Within r²SCAN+rVV10, a bilayer of GaSe-type GaInSe2 (Se-In-Ga-Se from the bottom) on SnSe2 with its upper layer shifted 7/12 of the cell's long diagonal from AbC CbbC stacking (sites lettered from the bottom, anions in capitals, strained to a common lattice, AbC AccA is at 1/3) (remark: not checked against measurements) is found to have an energy relative to AbC AccA stacking of 15.91 meV per unit cell, an interlayer spacing between the facing atomic planes of 3.260 Å and an electrostatic potential step (vacuum above minus below) of 290.1 mV.
Within r²SCAN+rVV10, the etch step (*N)SiF3 + HF(g) → *NH + SiF4(g) (HF breaking the last Si-N back bond; once the site has reacted with 2 HF) on amorphous Si3N4 substrate covered with NH2 at 4.3 per nm² and NH at 4.3 per nm² (at the Si that starts bonded to F at 1.57, F at 1.58, F at 1.59 and N at 1.68 Å, whose 1.68 Å bond breaks, 1.16 nm² cell) (remark: its edge-sharing tetrahedra may be unusually reactive; one patch of a glass that a learned potential made; one site of one small amorphous model; the reference surface relaxed to a lower form; the surface is metastable, as it has a lower form) is found to have a length of the new N-H bond in the product of 1.03 Å.
Within TASK on r²SCAN geometries, P-substituted ZnTe (F-43m, 3.12% P occupancy on the Te site, 5.6×10²⁰ cm⁻³) (periodic array of neutral dopants, at the undoped r2SCAN+rVV10 lattice, no spin-orbit coupling) (remark: the same calculation in HSE06 missed its lab check) is found to have a rise of the absorption edge (undoped host with as many holes in rigid bands) of 0.281 eV, an optical effective mass (undoped host with as many holes in rigid bands) of 0.518 m_e and a unscreened plasma energy (undoped host with as many holes in rigid bands) of 1.22 eV.
An O atom (of a hydroxyl; neighbours In at 2.11 Å (which has 5 O), Ga at 2.15 Å (5 O), In at 2.33 Å (6 O); H at 0.982 Å; 0.98 Å from the defect) at interstitial H (charge -1; as a hydroxyl; nearest metals Ga at 2.4 Å, Ga at 2.5 Å, In at 2.6 Å, In at 2.9 Å and Ga at 3.3 Å) in a-In–Ga–Zn–O with cation ratio In:Ga:Zn = 3:2:1 was studied in LAK on r²SCAN geometries (remark: such values missed their lab check; a learned potential made the glass; metals trap two of the electrons, and in HSE06 such forms are almost never as stable as charge +1), where its quadrupole coupling C_Q of ¹⁷O equals -6.07 MHz and its field-gradient asymmetry η equals 0.54.
Within hybrid DFT (HSE06), rhodium replacing zirconium (Rh_Zr) in zircon (ZrSiO4) is found to have a distance from the Rh atom to its nearest neighbour, O (charge +3) of 1.88 Å, a displacement of the Rh atom from the lattice site (charge +3) of 0.50 Å, a distance from the Rh atom to its nearest neighbour, O (charge +1) of 1.97 Å, a displacement of the Rh atom from the lattice site (charge +1) of 0.36 Å, a distance from the Rh atom to its nearest neighbour, O (charge 0) of 1.93 Å and a displacement of the Rh atom from the lattice site (charge 0) of 0.48 Å.
Within HSE06 ΔSCF on r²SCAN+rVV10 geometries, a C atom (in a molecule with no bond to the surface; bonded to 3 H and C; one of 4 alike) of intact adsorbed Zr(NEtMe)4 on TMS-functionalized α-cristobalite SiO2(101) with 2.4 O-TMS and 2.4 OH per nm² (coverage 0.61 per nm²) (remark: not checked against measurements; one of several forms of this termination) is found to have a core-level C 1s binding-energy shift (relative to C bonded to 3 H and C in gaseous Zr(NEtMe)4) of -0.61 eV.
diffusion of the pair of substitutional Ge and a vacancy on Ni sites along the Σ5 (310)[001] symmetric tilt grain boundary in CsCl-type NiAl was studied in DFT (PBEsol) (remark: not checked against measurements), where its segregation energy from the same defect in bulk NiAl (negative if bound) equals -1.90 eV.
Within rev-vdW-DF2//r²SCAN+rVV10, the reaction BCl3 → BCl2* + Cl* (dissociative adsorption) on pristine Pt(111) surface (1.07 nm² cell) (remark: not checked against measurements; its electronic state is in doubt) is found to have an adsorption energy before reaction (negative if bound) of -0.91 eV, a reaction energy (from the separated reactants to the product) of -0.88 eV and a reaction energy (from the separated reactants to the product, at the best site found) of -1.32 eV.
Within RPBE + dilute-defect thermodynamics, the tungsten vacancy (V_W) in tetragonal WSi2 (#139) (remark: the same calculation in r2SCAN missed its lab check on diffusion in compounds; may not be converged with the cell's size) is found to have an effective (Arrhenius) formation energy at 300 °C (stoichiometric crystal) of 1.72 eV, an effective (Arrhenius) formation energy at 300 °C (0.2 at.% excess Si) of 0.00 eV and an effective (Arrhenius) formation energy at 300 °C (0.2 at.% excess W) of 4.87 eV.
Within rev-vdW-DF2, Al(Me-amd)I adsorbed on Al/Cu-terminated θ-CuAl2(101) (Me-amd: N,N'-dimethylacetamidinate) is found to have a C-C bond length within the adsorbate of 1.49 Å and a Al-I bond length within the adsorbate of 2.53 Å.
Within RPBE on rescaled r²SCAN geometries, an isolated 1.13 nm thick (112) slab of tetragonal NbAs (#109) (10 atomic layers, unlike faces with the top one Nb-terminated, with 3.2 H atoms/nm² adsorbed in an ordered layer on the top face) (remark: functionals differ widely on its moments; a lower magnetic state may have been missed) is found to have a largest atomic magnetic moment of 0.32 μB, a lowest atomic magnetic moment (negative if opposed to the largest) of -0.02 μB and a net sum of the atomic magnetic moments (per 21-atom cell) of 0.53 μB.
an As dangling bond (backed by two Ga and one In) with added OH near the interface of Al2O3 on In0.5Ga0.5As(110) (0.6 Å into the In0.5Ga0.5As from interface 1, the upper (110) face of In0.5Ga0.5As against Al2O3) was studied in DFT (r2SCAN) (remark: one site in one model; the passivant doesn't stay bonded at the defect; the defect moves or rebonds away from this site; its depth differs with its charge; this method missed its lab check), where its O-H bond length (charge state -2) equals 0.970 Å, its harmonic O-H stretch wavenumber (charge state -2) equals 3645 cm-1, its anharmonic O-H stretch wavenumber (charge state -2) equals 3445 cm-1, its harmonic O-D stretch wavenumber (charge state -2) equals 2653 cm-1 and its anharmonic O-D stretch wavenumber (charge state -2) equals 2547 cm-1.